Simulation summary

BaSb in P$\bar{6}$2m, No. 189 by r2SCAN+rVV10 and r2SCAN (remark: signs depend on the cell's orientation) -> piezoelectric strain coefficient (d11) -1.5 pC/N
Cu$_{2}$MnGaSe$_{4}$ in I$\bar{4}$, No. 82 by r²SCAN -> highest phonon frequency 239 cm-1, mean phonon frequency 152 cm-1, Debye temperature of the mean phonon frequency 291 K, widest phonon gap 22 cm-1, zero point energy 28.2 meV/atom, isochoric specific heat at 298 K 0.333 J/(g K)
tetragonal strontium titanium oxide in I4/mcm, No. 140, p-type conduction by r2SCAN with spin–orbit coupling -> Seebeck coefficient at 300 K (doping 1e+18 per cm³) 717 μV/K, Seebeck coefficient at 300 K (doping 1e+19 per cm³) 519 μV/K, Seebeck coefficient at 300 K (doping 1e+20 per cm³) 324 μV/K, Seebeck coefficient at 300 K (doping 1e+21 per cm³) 152 μV/K
TaIrSi in F$\bar{4}$3m, No. 216 by r²SCAN (remark: without LO-TO splitting) -> top optical phonon 286 cm⁻¹
Cs2CuMnCl6 in P4/nmm by r2SCAN+U+rVV10 -> rms displacement along one axis at 0 K (Cs) 0.046 Å, rms displacement along one axis at 0 K (Cu) 0.053 Å, rms displacement along one axis at 0 K (Mn) 0.051 Å, rms displacement along one axis at 0 K (Cl) 0.062 Å
As$_{2}$Te$_{5}$ in C2/m, No. 12, p-type conduction by r2SCAN with spin–orbit coupling (remark: The undoped crystal's own electrons and holes change the coefficient by 10 μV/K or more up to 10²⁰ per cm³ at 300 K, up to 10²⁰ at 600 K and up to 10²¹ at 900 K, and the second set's often at heavier doping and lower temperature too. Those values, of which some even have their sign reversed, hang on the overlap, and on giving electrons and holes the same relaxation time. r2SCAN can close a real gap. HSE06 gives these bands no gap) -> highest power factor over relaxation time (300 K) 7.7 ×10¹⁰ W/(m K² s), highest power factor over relaxation time (600 K) 19 ×10¹⁰ W/(m K² s), highest power factor over relaxation time (900 K) 24 ×10¹⁰ W/(m K² s)
Sn2O3 in C2/m, electrons by r2SCAN with spin–orbit coupling -> Seebeck coefficient at 600 K (doping 1e+18 per cm³) -514 μV/K, Seebeck coefficient at 600 K (doping 1e+19 per cm³) -318 μV/K, Seebeck coefficient at 600 K (doping 1e+20 per cm³) -140 μV/K, Seebeck coefficient at 600 K (doping 1e+21 per cm³) -67 μV/K
Ba$_{4}$Bi$_{3}$O$_{10}$ in I4/mmm, No. 139 by r²SCAN -> nearest neighbours (Bi–O) 2.18 Å, nearest neighbours (Ba–O) 2.54 Å
c-Zr3N4 in I-43d by HSE06 with spin–orbit coupling -> undoped Seebeck coefficient with scattering by density of states (900 K) -688 μV/K
AgAs$_{2}$ in P2$_{1}$/c, No. 14, free carriers (electrons) by r2SCAN with spin–orbit coupling (remark: The undoped crystal's own electrons and holes change the coefficient by 10 μV/K or more up to 10¹⁸ per cm³ at 600 K and up to 10¹⁹ at 900 K, and the second set's often at heavier doping and lower temperature too. Those values hang on the gap, and on giving electrons and holes the same relaxation time. r2SCAN usually makes a gap too narrow. HSE06 gives these bands a gap of 0.95 eV) -> highest power factor over relaxation time (with a coefficient of at least 100 microvolt per K, 300 K) 20 ×10¹⁰ W/(m K² s)
CaGe(PO4)2 in C2/c by r²SCAN -> electronic permittivity 2.86, ionic permittivity 5.57, refractive index 1.69, birefringence 0.021, reflectance below the gap 0.066, electronic polarisability 12.7 Å³ per formula unit
SrV4O10 in P-1 by r2SCAN+U (remark: without LO-TO splitting) -> top optical phonon 1029 cm⁻¹
3R-copper indium oxide by HSE06 with spin–orbit coupling -> undoped Seebeck coefficient (900 K) -577 μV/K
SrMgIr$_{2}$Si in P4/nmm, No. 129 by r²SCAN -> resistivity at 300 K 12.0 μΩ cm
AgZn$_{2}$BO$_{4}$ in I$\bar{4}$2m, No. 121 by r²SCAN -> rms displacement along one axis at 298 K (Ag) 0.107 Å, rms displacement along one axis at 298 K (Zn) 0.085 Å, rms displacement along one axis at 298 K (B) 0.074 Å, rms displacement along one axis at 298 K (O) 0.084 Å
Ti3SiO in Cmcm by r²SCAN -> mean phonon frequency (Ti) 255 cm-1, mean phonon frequency (Si) 341 cm-1, mean phonon frequency (O) 434 cm-1
K$_{2}$Y$_{4}$Cu$_{4}$Se$_{9}$ in C2/m, No. 12 by r²SCAN -> rms displacement along one axis at 0 K (K) 0.065 Å, rms displacement along one axis at 0 K (Y) 0.041 Å, rms displacement along one axis at 0 K (Cu) 0.054 Å, rms displacement along one axis at 0 K (Se) 0.043 Å
PtSnSe in Pca21, electrons by r2SCAN with spin–orbit coupling (remark: The undoped crystal's own electrons and holes change the coefficient by 10 μV/K or more up to 10¹⁸ per cm³ at 600 K and up to 10¹⁹ at 900 K, and the second set's often at heavier doping and lower temperature too. Those values hang on the gap, and on giving electrons and holes the same relaxation time. r2SCAN usually makes a gap too narrow. HSE06 gives these bands a gap of 0.67 eV) -> Seebeck coefficient at 600 K (doping 1e+18 per cm³) -344 μV/K, Seebeck coefficient at 600 K (doping 1e+19 per cm³) -315 μV/K, Seebeck coefficient at 600 K (doping 1e+20 per cm³) -163 μV/K, Seebeck coefficient at 600 K (doping 1e+21 per cm³) -70 μV/K
K$_{2}$LiMnO$_{4}$ in C2/m, No. 12 by r2SCAN+U (remark: without LO-TO splitting) -> top optical phonon 841 cm⁻¹
BrCl in Cmcm, electrons by HSE06 with spin–orbit coupling -> Seebeck coefficient at 300 K (doping 1e+18 per cm³) -679 μV/K, Seebeck coefficient at 300 K (doping 1e+19 per cm³) -481 μV/K, Seebeck coefficient at 300 K (doping 1e+20 per cm³) -292 μV/K, Seebeck coefficient at 300 K (doping 1e+21 per cm³) -146 μV/K
triclinic strontium pyrovanadate by r²SCAN -> mean phonon frequency (Sr) 122 cm-1, mean phonon frequency (V) 417 cm-1, mean phonon frequency (O) 425 cm-1
Sn$_{3}$GeTe$_{4}$ in R3m, No. 160 by r2SCAN+rVV10 -> mean on site force constant (Sn) 48 N/m, mean on site force constant (Ge) 55 N/m, mean on site force constant (Te) 62 N/m
NbFe6Ge6 in P6/mmm by GGA-PBEsol -> resistivity at 300 K 210.0 μΩ cm
tetrarooseveltite (bismuth(III) arsenate) by r²SCAN -> mean longitudinal polar phonon 50 meV